DFT results

HSE06 ΔSCF on r²SCAN+rVV10 geometries run on bare amorphous Al2O3, surface Al atom (bonded to 3 O, and to S of the adsorbate; 0.2 Å below the adsorbate-free surface's top heavy atom) beside intact adsorbed H2S, coverage 0.90 per nm² (remark: its lab check passed, but had no case like this; one small patch, and a learned potential made the glass; at best metastable, as a reacted form is lower) finished: Al 2p3/2 chemical shift referenced to the substrate's own Al 2p3/2 line = -0.53 eV